DFT results

formula & case & method & remark & result \\
\hline
hydroxylated (101) face of α-cristobalite (SiO$_2$) bearing 4.9 Q³ silanols per nm² & etch step (*O)3TiF + H2O(g) → (*O)2TiF(OH)···*OH (H2O adding across the Ti-O back bond; Ti in place of the reacting Si atom), periodic slab with a lateral area of 1.63 nm² & transition-state theory on RPBE//r2SCAN+rVV10 & r2SCAN+rVV10 missed its lab check on barriers & log₁₀[r(1 Torr, 25 °C)/s⁻¹] for reaction from the gas phase (r per free site) -6.8; log₁₀[r(1 Torr, 250 °C)/s⁻¹] for reaction from the gas phase (r per free site) -3.0; log₁₀[r(1 Torr, 600 °C)/s⁻¹] for reaction from the gas phase (r per free site) -0.9 \\
bare TiN(100) surface & C atom (bonded to 2 H, C and Si) of intact adsorbed Si(nPr)Cl3, 0.86 nm⁻² coverage & r2SCAN on r2SCAN+rVV10 geometries & at best metastable, as a reacted form is lower; a bond of the surface opens & Bader effective charge of carbon in the ground state -0.66 e \\